Computed values

## wurtzite AlN with Ba replacing Al at the 180° domain wall on (11$\bar{2}$0), inversion boundary with armchair structure, defects carrying charge -1, one in each 107 Å² of the wall plane
HSE06 on r2SCAN+rVV10 geometries results
remark: not checked against measurements; a deeper place may be missing; uncorrected for its images' field, which can attract the wall
E$_{bind}$ (defect–wall, positive when attractive): 0.074 eV

## La in place of Hf paired with a vacancy of O at the 180° domain wall on (010) in polar orthorhombic (Pca21) Hf0.5Zr0.5O2, with the tetragonal pattern reversed and the polar layers in register, which is locally Pbca, cations ordered in planes that alternate along c, charge +1, defect at (0, 0, 0) and (0.25, -0.25, 0.25) of the non-polar parent's cell, 3-fold O site, one defect per 53 Å² of wall
r2SCAN on r2SCAN+rVV10 geometries results
remark: not checked against measurements; the defect's form is only metastable; a lower form, in which an atom hops or much of the host moves, isn't counted; uncorrected for its images' field, which can attract the wall
E$_{bind}$ (defect–wall, positive when attractive): 0.069 eV

## Mg(Hf) substitutional point defect at the 180° domain wall with (010) wall plane in FE orthorhombic Pca2_1 HfO$_{2}$, defect of charge -2 at (0, 0, 0) in paraelectric parent coordinates, one per 53 Å² of wall, tetragonal pattern unreversed, polar layers unshifted
r2SCAN+rVV10 results
remark: not checked against measurements; uncorrected for its images' field, which can attract the wall
E$_{bind}$ (defect–wall, positive when attractive): 0.044 eV
magnitude of ΔE between the domains on either side of the wall: 0.001 eV

## Fe_Ti–V_O defect complex at the 180° (100) domain wall in tetragonal BaTiO$_{3}$, in-plane a, b clamped to SrTiO$_{3}$, q = +1, defect at fractional (0.5, 0.5, 0.5) and (0.5, 0, 0.5) of the paraelectric parent cell, one defect per 65 Å² of domain wall
r2SCAN on r2SCAN+rVV10 geometries results
remark: not checked against measurements; uncorrected for its images' field, which can attract the wall
E$_{bind}$ (defect–wall, positive when attractive): 0.007 eV
magnitude of ΔE between the domains on either side of the wall: 0.000 eV